Simulation summary

At the r²SCAN+rVV10 level, BaZnTi2N4 [P4/nmm] shows a net spin moment of 0.00 μB/atom.

According to DFT (r2SCAN), the calcium ruthenium oxide Ca₂RuO₅ [P-1] (remark: the magnetic order is undecided) has a largest atomic magnetic moment of 1.15 Bohr magnetons, a magnetization of 0.22 T, a Fermi-level spin polarization magnitude of 100 % and an energy gain of the FM state over the most stable alternative spin configuration of 4 meV per magnetic atom.

According to r²SCAN+rVV10, CuMg₃SbF₅ [P2₁] has a mean atomic volume of 13.3 Å³ per atom.

At the r²SCAN+rVV10 level, ordered Sn₀.₅Ge₀.₅Te (001) [Pm] shows a surface energy of 0.35 J/m².

According to DFT (r2SCAN), ZrTi₂Fe₂Rh₃Sn₃ [P3m1] has an enthalpy of formation of -0.58 eV per atom.

At the r²SCAN+rVV10 level, the nickel scandium selenide NiSc₂Se₅ [Cm] (remark: the magnetic order is undecided) shows a net spin moment of 0.04 μB/atom.

At the r²SCAN+U fit to orders level, LiCoO2 [Pna21] shows a magnon bandwidth from energy mapping of 73 meV, a Weiss temperature θ from a fit to spin-configuration energies of -650 K, a spin-wave velocity v_sw from exchange constants fitted to different magnetic orders of 24.7 km/s and a MFA antiferromagnetic transition temperature T_N by energy-mapping analysis of 570 K.

At the r²SCAN+U level, LaNiInRuO₆ [R3] shows an enthalpy of formation of -2.02 eV per atom.

At the r²SCAN+rVV10 level, the sodium neodymium bismuth oxide Na₁₅Nd₁₂Bi₇O₃₆ [P1] shows an enthalpy of formation of -2.43 eV per atom.

According to r²SCAN+U+rVV10, NaNi3O6 [Cmcm] has a bulk modulus of 79 GPa.

At the PBEsol+DMFT at 600 K with U = 6.1 eV and a fixed double counting, paramagnetic level, the Sc-V-Fe compound Sc₃VFe₅ [R-3m] (u: 6.1, double counting: fixed, bands: pbesol, kelvin: 600) shows a DMFT bandgap E_g in the PM phase of 0.0 eV, a DFT+DMFT mass enhancement factor of 2.07, a linear specific-heat coefficient γ (DMFT, per f.u.) of 105.3 mJ/(mol K²), a largest long-time local moment (z component, paramagnetic DMFT) of 1.03 Bohr magnetons and a largest equal-time local moment along one axis in DMFT of 2.08 Bohr magnetons.

According to DFT (r2SCAN), Ti₃BO [Pnma] (remark: the magnetic order is undecided) has a largest atomic magnetic moment of 0.14 Bohr magnetons, a magnetization of 0.10 T, a Fermi-level spin polarization magnitude of 23 % and an energy gain of the FM state over the most stable alternative spin configuration of 4 meV per magnetic atom.